TaV2RuCN3 (P3m1)
functional: r²SCAN+rVV10
electronic density of states at the Fermi level N(E_F): 0.538 states/eV per atom

GeSn2N4 (P2_1/m), under biaxial strain of +1% in the (001) plane
functional: DFT-PBE
a: 8.713 angstrom
unit-cell edge length b: 3.377 angstrom
unit-cell parameter c: 8.653 angstrom
density: 5.501 g/cm3
mean nearest-neighbour distance: 1.945 angstrom
minimum first-shell distance around N: 1.849 angstrom

Ti2Y2O3S3 (P-4m2)
functional: DFT-PBEsol
mean density of states in a window of roughly ±0.2 eV centred on E_F: 0.559 states/eV per atom
DOS spin polarization near E_F: -9.36 %
highest spin moment of any atom: 0.203 Bohr magnetons

CdZnSe2 (R3m), +1% biaxial strain in the (0001) plane
functional: PET-OMAD-S+D3(BJ) (machine-learned potential)
minimum optical phonon frequency ω_min at the Γ point (imaginary modes negative): 39.18 cm^-1